Q: What does PBEsol give for Ti4C5 (space group I4/m)?
A: The formation enthalpy is -0.05 eV per atom.

Q: What does OFR2 give for Ti₂WNbC₄ (space group P4mm, No. 99)?
A: The formation enthalpy is -0.70 eV per atom.

Q: What does HSE06 give for KGaGe (space group P6₃/mmc, No. 194)?
A: The formation enthalpy is -0.22 eV per atom.

Q: What does HSE06 give for InGa₂PSb₂ (space group I4̄m2, No. 119)?
A: The formation enthalpy is -0.23 eV per atom.

Task: estimate the rev-vdW-DF2 result for Ni₄AuGa₃ (space group P4/mmm, No. 123) (remark: doubtful: it includes the strain energy of another functional's geometry).
Answer: formation enthalpy -0.30 eV per atom

Task: estimate the PET-OMat-S (machine-learned potential) result for NaRhTe₂ (space group R3̄m, No. 166).
Answer: formation enthalpy -0.56 eV per atom

Q: What does PBEsol+D3(BJ) give for Au₂ZnIn₂Se₄S (space group Cm, No. 8) (remark: doubtful: it includes the strain energy of another functional's geometry)?
A: The formation enthalpy is -0.28 eV per atom.

Q: What does OFR2 give for Sr₂PdZn (space group R3m, No. 160)?
A: The formation enthalpy is -0.45 eV per atom.

Task: estimate the r2SCAN result for Ta₄GaSiN₂ (space group P6̄m2, No. 187).
Answer: formation enthalpy -0.66 eV per atom

Q: What does HSE06 give for Ca₂Ni₃Au (space group R3̄m, No. 166)?
A: The formation enthalpy is -0.22 eV per atom.

Task: estimate the BEEF-vdW result for GaBNSb (space group Pmc2₁, No. 26).
Answer: formation enthalpy 0.03 eV per atom

Task: estimate the MS-PBEl result for cubic Laves phase SrPd₂.
Answer: formation enthalpy -0.59 eV per atom

Q: What does r2SCAN give for Ti₄As₄Te₃Se (space group C2, No. 5)?
A: The formation enthalpy is -0.81 eV per atom.

Q: What does r2SCAN give for VCoSi (space group F4̄3m, No. 216)?
A: The formation enthalpy is -0.55 eV per atom.

Q: What does SevenNet-0 (machine-learned potential) give for SrHfO₃ (space group C2/m, No. 12)?
A: The formation enthalpy is -3.34 eV per atom.
In the lab, SrHfO3 (Pnma) shows a formation enthalpy of -426.26 kcal/mol (298 K).

Q: What does SevenNet-0 (machine-learned potential) give for Na₂AcLaSe₄ (space group P2/m, No. 10)?
A: The formation enthalpy is -1.76 eV per atom.

Task: estimate the PBEsol result for CuMn₂SnO₆ (space group R3, No. 146).
Answer: formation enthalpy -1.41 eV per atom

Task: estimate the LDA result for Ag₈SF₆ (space group R3̄, No. 148) (remark: doubtful: it includes the strain energy of another functional's geometry).
Answer: formation enthalpy -0.85 eV per atom

Q: What does vdW-DF-C09 give for La₂PtAu (space group Amm2, No. 38) (remark: doubtful: it includes the strain energy of another functional's geometry)?
A: The formation enthalpy is -0.94 eV per atom.

Task: estimate the LDA result for Zr₂AuAg (space group Cmmm, No. 65) (remark: doubtful: it includes the strain energy of another functional's geometry).
Answer: formation enthalpy -0.31 eV per atom

Task: estimate the SevenNet-0 (machine-learned potential) result for Zr₂CrN (space group R3̄m, No. 166).
Answer: formation enthalpy -0.59 eV per atom

Q: What does MS-B86bl give for Ba2FeH6 (space group Fm-3m)?
A: The formation enthalpy is -0.48 eV per atom.

Q: What does MACE-MPA-0 (machine-learned potential) give for MnCo4 (space group I4/m)?
A: The formation enthalpy is 0.03 eV per atom.

Q: What does optPBE-vdW give for FeRh3Al2 (space group P4/mmm)?
A: The formation enthalpy is -0.73 eV per atom.

Task: estimate the r2SCAN result for In₄AlPSb₄ (space group R3m, No. 160).
Answer: formation enthalpy -0.21 eV per atom

Q: What does r2SCAN+rVV10 give for Ga₃BiSeTe₅ (space group Cm, No. 8)?
A: The formation enthalpy is -0.29 eV per atom.

Task: estimate the r2SCAN+rVV10 result for Cs₂RbZn₃H₉ (space group R3̄m, No. 166).
Answer: formation enthalpy -0.11 eV per atom

Task: estimate the LDA result for SrHfPt (space group P4/nmm, No. 129).
Answer: formation enthalpy -0.74 eV per atom

Task: estimate the MS1 result for HfZrAu4Cu2Zn4 (space group C2/m) (remark: doubtful: it includes the strain energy of another functional's geometry).
Answer: formation enthalpy -0.36 eV per atom

Q: What does SCAN give for cubic Mn₂RuSn (space group F4̄3m, No. 216)?
A: The formation enthalpy is -0.09 eV per atom.

Task: estimate the r2SCAN result for Ba₂SrSeO₆ (space group Fm3̄m, No. 225).
Answer: formation enthalpy -2.36 eV per atom

Q: What does r2SCAN+D3(BJ)-ATM give for Sb₄S₃SeTe₂ (space group R3m, No. 160)?
A: The formation enthalpy is -0.21 eV per atom.